{"compound": "gaseous PO2Br", "system": "name: bromodioxophosphorus", "method": "PBE0-D3(BJ)//ωB97X-D3(BJ)", "remark": "not checked against measurements", "vertical ionization energy [eV]": 11.70, "adiabatic ionization energy [eV]": 11.58, "vertical electron affinity [eV]": 0.88, "adiabatic electron affinity [eV]": 2.33, "anion vertical detachment energy [eV]": 3.58}
{"compound": "gaseous BiCl2", "system": "name: bismuth dichloride", "method": "ωB97M-V//ωB97X-D3(BJ)", "remark": "not checked against measurements", "vertical ionization energy [eV]": 8.47, "adiabatic ionization energy [eV]": 8.39, "vertical electron affinity [eV]": 2.01, "adiabatic electron affinity [eV]": 2.38, "anion vertical detachment energy [eV]": 3.49}
{"compound": "gaseous GeEt3", "system": "name: triethylgermanium", "method": "r2SCAN-D4//ωB97X-D3(BJ)", "remark": "not checked against measurements", "vertical ionization energy [eV]": 7.04, "adiabatic ionization energy [eV]": 6.12, "vertical electron affinity [eV]": 0.51, "adiabatic electron affinity [eV]": 1.23, "anion vertical detachment energy [eV]": 1.70}
{"compound": "gaseous SiOBr2", "system": "name: dibromooxosilicon", "method": "PBE0-D3(BJ)//ωB97X-D3(BJ)", "vertical ionization energy [eV]": 10.65, "adiabatic ionization energy [eV]": 10.20}
{"compound": "gaseous Rh(CO)(PH3)", "system": "name: carbonyl(phosphine)rhodium", "method": "B2GP-PLYP-D3(BJ)//ωB97X-D3(BJ)", "remark": "not checked against measurements", "vertical ionization energy [eV]": 7.45, "vertical electron affinity [eV]": 1.36, "adiabatic electron affinity [eV]": 1.76, "anion vertical detachment energy [eV]": 2.25}
{"compound": "gaseous PdF4", "system": "name: palladium tetrafluoride", "method": "PBE0-D3(BJ)//ωB97X-D3(BJ)", "remark": "not checked against measurements; the double hybrid and the other functionals disagree", "vertical ionization energy [eV]": 13.07}
{"compound": "gaseous CoCp(CO)(NH3)", "system": "name: ammine(carbonyl)(cyclopentadienyl)cobalt", "method": "r2SCAN-D4//ωB97X-D3(BJ)", "remark": "not checked against measurements; a ground state's spin is unsure", "vertical ionization energy [eV]": 6.13, "adiabatic ionization energy [eV]": 5.73, "adiabatic electron affinity (the anion is in loosely held pieces) [eV]": 0.80}
{"compound": "gaseous Al(NCO)", "system": "name: (isocyanato)aluminium", "method": "PBE0-D3(BJ)//ωB97X-D3(BJ)", "remark": "not checked against measurements", "vertical ionization energy [eV]": 9.25, "adiabatic ionization energy [eV]": 9.02}